Q: What does rev-vdW-DF2 give for the band of the bend of OH bonded to Ru (one mode per cell) at the reacting site after the step O-Ru(C5H5)* + H2O → O-Ru(OH)* + CpH (earlier: RuCp2 binds at O-H and loses Cp as CpH) on α-cristobalite SiO2(101) with 4.9 single silanols per nm² (1.6 nm² cell) (remark: such values missed their lab check in r2SCAN+rVV10; the product may have lower forms)?
A: The harmonic frequency is 857 cm-1.